First-principles data

Within RPBE//rev-vdW-DF2, the reaction Rh(hfac)(CO)2* + O* → Rh(hfac)(CO)* + CO2* on Rh(100) (hfac: hexafluoroacetylacetonate) (remark: this method puts whole depositions too far uphill) is found to have a ΔE of reaction with adsorbates at infinite separation of 0.56 eV.

the surface reaction H₂O₂_ads → OOH_ads + H_ads on Ir(111) with 7.8 × 10¹⁴ cm⁻² of preadsorbed CO (slab area 1.03 × 10⁻¹⁴ cm² per cell) was studied in rev-vdW-DF2 (remark: not checked against measurements; the layer rearranges into a higher form than its reference, and a lower one may exist; an adsorbed state may be short-lived), where its ΔE of reaction with adsorbates at infinite separation equals 0.11 eV.

the reaction Ni(iPr-dad)* → Ni(CH3CH(CH2)NCHCHNCH(CH3)CH3)* + H* on Al-terminated NiAl(100) (iPr-dad: 1,4-diisopropyl-1,4-diazabutadiene) was studied in rev-vdW-DF2 (remark: this method puts whole depositions too far uphill), where its ΔE of reaction with adsorbates at infinite separation equals -0.72 eV.

Within HSE06-D3(BJ)//r²SCAN+rVV10 with a ωB97M-V cluster correction, the etch step (*N)2(*NH)GeF + HCl(g) → (*N)2GeClF···*NH2 (HCl adding across the Ge-N back bond (to *NH); Ge in place of the reacting Si atom) on β-Si₃N₄(0001) surface with 6.0 NH₂ groups and 6.0 NH groups per nm² (simulation box with 1.50 nm² in-plane area) (remark: not checked against measurements) is found to have an energy of reaction (infinitely separated reactants to product) of -0.03 eV.

The reaction SiCl2* → SiCl* + Cl* (decomposition of an adsorbed fragment; the group's Cl moves to a surface Si atom that is two bonds from its site) bridging the two atoms of one dimer (Si and Si) on otherwise adsorbate-free Si₀.₅Ge₀.₅(001) 2×1 surface, epitaxially strained to Si (−2.0%) (slab model with a 2.36 nm² lateral cell) was studied in RPBE//r²SCAN+rVV10 (remark: not checked against measurements; one random arrangement of the alloy), where its reaction energy ΔE equals 0.01 eV and its reaction energy for forming the product at the most favourable site found equals -0.13 eV.

Within r²SCAN+rVV10//rev-vdW-DF2, the reaction cod* → cyclo[CH2CH2CHCHCH2CHCHCH]* + H* on Al/Cu-terminated θ-CuAl2(101) (cod: 1,5-cyclooctadiene) (remark: not checked against measurements) is found to have a ΔE of reaction with adsorbates at infinite separation of -0.22 eV.

The reaction O-GaEt2* → O-Ga(CH2CH2)* + C2H6 (hydrogen transfer between ligands; following O-H* + GaEt3 → O-GaEt2* + C2H6; the grafted Ga is bonded to one O and one OH of the surface) on α-cristobalite SiO₂(101) with single silanols (one OH per surface Si) at 4.9 per nm² (slab model with a 1.63 nm² lateral cell) was studied in r²SCAN+rVV10 (remark: not checked against measurements), where its ΔE_rxn (separated products) equals 2.39 eV.

Within optB88-vdW//rev-vdW-DF2, the reaction MoF5* + SiH3* → MoF4* + SiH3F* on Mo/Si-terminated tetragonal MoSi2(110) (remark: this method puts whole depositions too far uphill) is found to have a ΔE of reaction with adsorbates at infinite separation of -0.92 eV.

Within rev-vdW-DF2, the reaction TiCpCl* → Ti(Cp)* + Cl* on Si/Ti-terminated C54-TiSi2(131) (axes a < b < c) (remark: this method puts whole depositions too far uphill) is found to have a ΔE of reaction with adsorbates at infinite separation of 0.80 eV.

Within RPBE//rev-vdW-DF2, CH₂OH* → CHOH* + H* on Hf/N-terminated HfN(100) (remark: not checked against measurements) is found to have a ΔE of reaction with adsorbates at infinite separation of 1.05 eV.

The reaction Ga(CH3)3(g) → Ga(CH3)2* + CH3* (dissociative adsorption; Ga(CH3)2 goes to the As atom and CH3 to the In atom) at two bonded surface atoms (bare In and bare As) on GaAs(110) clean surface (slab model with a 1.35 nm² lateral cell) was studied in rev-vdW-DF2//r²SCAN+rVV10 (remark: not checked against measurements), where its E_rxn (product vs. separated reactants) equals -0.92 eV.

the reaction AlH(Cp)* → AlH* + (Cp)* on Al-terminated Ni2Al3(10-11) was studied in r²SCAN+rVV10//rev-vdW-DF2 (remark: this method puts whole depositions too far uphill), where its ΔE of reaction with adsorbates at infinite separation equals -0.59 eV.

the reaction of adsorbed CH₃CH₂OH with adsorbed O to give adsorbed CH₃CH₂O and adsorbed OH on Ru(0001) pre-covered with 9.8 O atoms per nm² (slab area 1.02 × 10⁻¹⁴ cm² per cell) was studied in rev-vdW-DF2 (remark: not checked against measurements), where its ΔE of reaction with adsorbates at infinite separation equals 0.19 eV.

The etch step (*Ge)2GeBr2 + F(g) → (*Ge)GeBr2F + *Ge• (F• breaking the Ge-Ge back bond; once the site has reacted with 1 Br2) on Ge(111) with a full layer of Br, one on each top Ge atom (periodic surface cell, 1.25 nm² in area) was studied in r²SCAN+rVV10 (remark: not checked against measurements; an adsorbed atom starts beneath the surface; includes the strain of a crowded layer; other bonds change too), where its product energy with respect to the separated reactants equals -5.15 eV.

the reaction Zr(C2H5)I3* → Zr(C2H4)I3* + H* on Al-terminated D023-ZrAl3(110) was studied in r²SCAN+rVV10//rev-vdW-DF2 (remark: this method puts whole depositions too far uphill), where its ΔE of reaction with adsorbates at infinite separation equals -0.01 eV.

The reaction Al-O + NH3 → Al-NH2 + H-O of one molecule with one Al-O bond in a-Al₃O₃N (one site selected as typical, initial bond length 1.86 Å, attacked Al linked to 5 O and 1 N, leaving-group O to 3 Al at 129° and 140° to the bond being broken) was studied in rev-vdW-DF2 on r²SCAN+rVV10 geometries (remark: the same calculation in r2SCAN+rVV10 missed its lab check on reaction energies; a learned potential made the glass; other bonds change too; the search is unsure in glasses with a metal; includes a lasting rearrangement of the glass), where its reaction energy relative to the gas-phase molecule and the pristine glass (negative = exothermic) equals 2.58 eV.

The etch step H(g) → H (on the site's own Si), with none of the surface's bonds parted (the first reaction of H• near the Si-Si chain bond of (*Si)(*SiF)2SiF) on (110)-oriented silicon in which every top surface atom carries one F atom (simulation box with 1.25 nm² in-plane area) was studied in rev-vdW-DF2//r²SCAN+rVV10 (remark: not checked against measurements), where its energy of reaction (infinitely separated reactants to product) equals -0.84 eV.

Within r²SCAN+rVV10, the reaction Sn-O + NH3 → Sn-NH2 + H-O of one molecule with one Sn-O bond in a-ZnSnO₃ (one representative scissile bond (2.03 Å), attacked Sn centre bound to 6 O, leaving-group O bound to 1 Zn and 2 Sn at 106° and 128° to the scissile bond) (remark: this method missed its lab check on reaction energies; a learned potential made the glass; other bonds change too; the search is unsure in glasses with a metal; the energy may include a settling of the glass) is found to have a reaction energy relative to the gas-phase molecule and the pristine glass (negative = exothermic) of 2.03 eV.

CH₃CCHCCH₂* → CH₂CCHCCH₂* + H* on Al/Cu-terminated η2-CuAl(001) (axes b < c < a) was studied in optB88-vdW//rev-vdW-DF2 (remark: not checked against measurements), where its ΔE of reaction with adsorbates at infinite separation equals 0.31 eV.

The reaction In-O + NH3 → In-NH2 + H-O of one molecule with one In-O bond in a-InGaZnO₄ (one representative scissile bond (2.14 Å), attacked In centre bound to 6 O, leaving-group O bound to 1 Ga and 2 In at 120° and 131° to the scissile bond) was studied in r²SCAN on r²SCAN+rVV10 geometries (remark: the same calculation in r2SCAN+rVV10 missed its lab check on reaction energies; a learned potential made the glass; other bonds change too; the search is unsure in glasses with a metal), where its reaction energy relative to the gas-phase molecule and the pristine glass (negative = exothermic) equals 1.67 eV.

Within rev-vdW-DF2, CFO(ads) → CF(ads) + O(ads) on the Pt(111) surface (remark: not checked against measurements) is found to have a ΔE of reaction with adsorbates at infinite separation of 0.44 eV.

The reaction SiH4(g) + NH2* → NH(SiH3)* + H2(g) (exchange with a surface group; the molecule's Si atom gives one of its own H atoms to the leaving group, and takes the surface's) at a surface Ga atom on otherwise clean (101̄0)-oriented GaN surface (H on an adjacent N, 1.32 nm² surface cell) was studied in ωB97M-V//r²SCAN+rVV10 (remark: not checked against measurements; other bonds change too; the reference surface relaxed to a lower form; the surface rearranged as it relaxed), where its overall reaction energy, from separated reactants to separated products equals -1.53 eV, its energy of reaction from isolated reactants to adsorbed products, before any product desorbs equals -1.65 eV and its ΔE_des of the gaseous product equals 0.12 eV.

the reaction Ta(NH3)Cp(CO)* → Ta(NH3)(Cp)* + CO* on N-terminated ε-TaN(10-11) was studied in optB88-vdW//rev-vdW-DF2 (remark: this method puts whole depositions too far uphill), where its ΔE of reaction with adsorbates at infinite separation equals 0.72 eV.

The reaction O-H* + Al(acac)3 → O-Al(acac)2* + Hacac (first ligand exchange) on hydroxylated α-Al₂O₃(0001) with 15.3 bridging OH per nm² (simulation box cross-sectional area: 1.37 nm2) was studied in RPBE//r²SCAN+rVV10 (remark: not checked against measurements; other bonds change too), where its energy of the separated products relative to the separated reactants equals 1.74 eV, its E(adsorbed products before desorption) − E(separated reactants) equals 2.74 eV and its energy required to desorb the gaseous product equals -0.99 eV.

The ligand transfer F* + SiCl(CH3)3 → Cl* + SiF(CH3)3, which hands Cl to a top Mg atom (originally bonded to 5 F) on MgF2(110) (1.58 nm² cell) was studied in HSE06-D3(BJ)//r²SCAN+rVV10 (remark: not checked against measurements; the ligand ends on another atom), where its net reaction energy including product desorption, relative to the separated reactants equals -0.07 eV and its energy change on desorption of the gaseous product equals 0.67 eV.

Within HSE06-D3(BJ)//r²SCAN+rVV10, the reaction SH* → S* + H* (decomposition of an adsorbed fragment; the group's H moves to a surface P atom that is three or more bonds from its site, and its S atom bonds to a surface Ga atom that is two bonds from its site) at two bonded surface atoms (Ga-SH and P-H) on (110)-oriented GaP surface, otherwise free of adsorbates (simulation box cross-sectional area: 1.25 nm2) (remark: not checked against measurements) is found to have a ΔE of 0.71 eV and a reaction energy (to the product, at the best site found) of 0.51 eV.

Within rev-vdW-DF2//r²SCAN+rVV10, the etch step F2(g) → 2 F (near the surface, with no covalent bond to it), with none of the surface's bonds parted, where those two aren't free atoms, but lie 2.0 Å apart as the molecule's anion (the first reaction of F2 near the C-C back bond of (*C)3CH) on H-saturated diamond(111) with every topmost C atom capped by one H (simulation box with 0.88 nm² in-plane area) (remark: not checked against measurements; a state is metallic, and so sensitive to the k-mesh; the gas has taken charge in one state, which semilocal DFT tends to put too low) is found to have an energy of reaction (infinitely separated reactants to product) of -1.09 eV.

the formation of Mo(PF₃)₂* and P* from MoP(PF₃)₂* on the Mo/N-terminated β-Mo₂N(001) slab was studied in r²SCAN+rVV10//rev-vdW-DF2 (remark: this method puts whole depositions too far uphill), where its ΔE of reaction with adsorbates at infinite separation equals -0.36 eV.

Within rev-vdW-DF2, Ru(cyclo[CH₂CHCHCHCHCH])(CO)₃* dissociation to Ru(CO)₃* + cyclo[CH₂CHCHCHCHCH]* over the Al/Ru-terminated (110) facet of RuAl (remark: this method puts whole depositions too far uphill; a ligand is bound by another atom than usual) is found to have a ΔE of reaction with adsorbates at infinite separation of -0.59 eV.

Within RPBE//rev-vdW-DF2, the reaction SiCl2CH3* → CH3* + SiCl2* on Co/Si-terminated CoSi2(110) (remark: not checked against measurements) is found to have a ΔE of reaction with adsorbates at infinite separation of 0.29 eV.

Within optB88-vdW//rev-vdW-DF2, the reaction SiH3Cl* → SiH2Cl* + H* on Si-terminated PtSi(011) (axes b < a < c) precovered with 3.8 CH2CHCH2 per nm² (slab area 1.58 × 10⁻¹⁴ cm² per cell) (remark: not checked against measurements) is found to have a ΔE of reaction with adsorbates at infinite separation of -0.67 eV.

Within HSE06-D3(BJ)//r²SCAN+rVV10, the reaction O-Ga(NMe2)2* + H2O → O-Ga(NMe2)(OH)* + HNMe2 (co-reactant's ligand exchange; following O-H* + Ga(NMe2)3 → O-Ga(NMe2)2* + HNMe2; the grafted Ga is bonded to one O and one OH of the surface) on hydroxylated rutile SnO2(110), with 4.7 terminal OH and 4.7 bridging OH per nm² (1.29 nm² cell) (remark: not checked against measurements; other bonds change too; sensitive to the slab's thickness; the reference surface relaxed to a lower form; the starting surface has a lower form; the surface rearranged as it relaxed) is found to have an overall reaction energy, from separated reactants to separated products of 1.23 eV, a reaction energy ΔE, separated reactants → separated products, at the most favorable site found of -0.18 eV and an energy of reaction from isolated reactants to adsorbed products, before any product desorbs of -0.73 eV.